{"compound": "a-InGaZnO4", "system": "reaction In-O + H2 → In-H + H-O of one molecule with one In-O bond, at one 2.2 Å bond picked for a low transition state, with the attacked In bonded to 5 O, and the leaving O to 2 Zn and 2 In at angles of 103°, 104° and 105° to the bond, with the molecule beside it, before it reacts", "method": "r2SCAN+rVV10", "remark": "a learned potential made the glass; other bonds change too", "Bader charge of the attacked In [e]": 1.91, "Bader charge of the leaving O [e]": -1.24, "Bader charge of the molecule's attacking H [e]": -0.04, "Bader charge of the transferred H [e]": 0.03}